First-principles data

| formula | space group | method | result |
|---|---|---|---|
| Al3O5 | No. 2 | r²SCAN | density 3.34 g/cm^3; formation energy ΔE_cp relative to the most competing phases 43 meV per atom; cohesive energy 6.18 eV per atom |
| Ga5Ge2 | No. 64 | r²SCAN | volume per atom 20.4 A^3/atom |
| TiAlSc16Fe3Cu15O38N | No. 143 | r²SCAN+U | formation energy -2.61 eV per atom |
| hafnium(IV) telluride | No. 227 | r²SCAN+rVV10 | volume per atom 31.1 A^3/atom |